Computed values

crystal; space group; functional; energy of formation [eV/atom]
RbAgHgS2; No. 119; r2SCAN; -0.56